Computed values

the reaction 1/2 [Cu(iPr-amd)]2(g) + 3 AlH3(N(CH3)3)(g) → CuAl2(s) + AlH2(iPr-amd)(g) + 3 N(CH3)3(g) + 7/2 H2(g) (iPr-amd: N,N'-diisopropylacetamidinate) was studied in ωB97M(2) with measured sublimation enthalpies and rev-vdW-DF2's formation energy of the solid (remark: the same calculation in ωB97M-V missed its lab check), where its heat of reaction at 298 K (ΔH) equals -0.86 eV.
Within ωB97M(2) with measured sublimation enthalpies, the reaction Ru(C6H6)(chd)(g) + 5 CH3CH(CH3)OH(g) → Ru(s) + 5 CH3C(CH3)O(g) + 6 C2H4(g) (chd: 1,3-cyclohexadiene) (remark: the same calculation in ωB97M-V missed its lab check) is found to have a heat of reaction at 298 K (ΔH) of 4.15 eV.
the reaction Ti(CH3)Cl3(g) + 2 SiH3CH3(g) → TiSi2(s) + 3 CH4(g) + 3 HCl(g) was studied in ωB97M-V with measured sublimation enthalpies and rev-vdW-DF2's formation energy of the solid (remark: this method missed its lab check), where its heat of reaction at 298 K (ΔH) equals -0.26 eV.
Within ωB97M(2) with measured sublimation enthalpies, the reaction Rh(acac)3(g) + 9 O2(g) → Rh(s) + 9 CO2(g) + 6 CO(g) + 21/2 H2(g) (acac: acetylacetonate) (remark: the same calculation in ωB97M-V missed its lab check) is found to have a heat of reaction at 298 K (ΔH) of -31.40 eV.
the reaction Rh(CH2CHCH2)3(g) + AlCl3(g) + 3 H2(g) → RhAl(s) + 3 CH3CHCH2(g) + 3 HCl(g) was studied in ωB97M-V with measured sublimation enthalpies and rev-vdW-DF2's formation energy of the solid (remark: this method missed its lab check), where its heat of reaction at 298 K (ΔH) equals -1.53 eV.
Within ωB97M(2) with measured sublimation enthalpies and rev-vdW-DF2's formation energy of the solid, the reaction Nb(CH3)3Cl2(g) + 37/4 SiH2Cl2(g) → NbSi2(s) + 17/4 SiCl4(g) + 3 SiH3CH3(g) + 3 H2(g) + 7/2 HCl(g) (remark: the same calculation in ωB97M-V missed its lab check) is found to have a heat of reaction at 298 K (ΔH) of -2.06 eV.
the conversion of MoI4(g) + 3 SiH3N(CH3)2(g) into MoSi2(s) + SiI4(g) + 3 HN(CH3)2(g) + 3 H2(g) was studied in ωB97M-V with measured sublimation enthalpies and rev-vdW-DF2's formation energy of the solid (remark: this method missed its lab check), where its heat of reaction at 298 K (ΔH) equals -3.54 eV.
Within ωB97M(2) with measured sublimation enthalpies and rev-vdW-DF2's formation energy of the solid, the reaction 3 Mo(CO)6(g) + 2 SiH2Cl2(g) → Mo3Si(s) + SiCl4(g) + 18 CO(g) + 2 H2(g) (remark: the same calculation in ωB97M-V missed its lab check) is found to have a heat of reaction at 298 K (ΔH) of 7.70 eV.
the reaction of IrH(PF3)4(g) with 1/2 HCOOH(g) to give Ir(s), 4 PF3(g), 1/2 HCHO(g) and 1/2 H2O(g) was studied in ωB97M-V with measured sublimation enthalpies (remark: this method missed its lab check), where its heat of reaction at 298 K (ΔH) equals 2.52 eV.
Within ωB97M-V with measured sublimation enthalpies, the reaction MoF6(g) + 3 chd(g) → Mo(s) + 3 C6H6(g) + 6 HF(g) (chd: 1,3-cyclohexadiene) (remark: this method missed its lab check) is found to have a heat of reaction at 298 K (ΔH) of -1.32 eV.
Within ωB97M-V with measured sublimation enthalpies and rev-vdW-DF2's formation energy of the solid, the reaction Ni(Me-amd)2(g) + 5 AlH3(N(CH3)3)(g) → NiAl3(s) + 2 AlH2(Me-amd)(g) + 5 N(CH3)3(g) + 11/2 H2(g) (Me-amd: N,N'-dimethylacetamidinate) (remark: this method missed its lab check) is found to have a heat of reaction at 298 K (ΔH) of -3.59 eV.
the reaction CoCp(CO)2(g) + 2 SiHCl3(g) + 1/2 H2(g) → CoSi(s) + SiCl4(g) + CpH(g) + 2 CO(g) + 2 HCl(g) was studied in ωB97M-V with measured sublimation enthalpies and rev-vdW-DF2's formation energy of the solid (remark: this method missed its lab check), where its heat of reaction at 298 K (ΔH) equals 0.20 eV.